r²SCAN gives Pd at the Σ3 (112)[1-10] symmetric tilt grain boundary in fcc Cu (substituting on the most open Cu site, one solute atom per 0.63 nm²) (remark: this method missed its lab check) an impurity segregation energy with respect to the substitutional position in bulk Cu (negative = attractive) of -0.14 eV.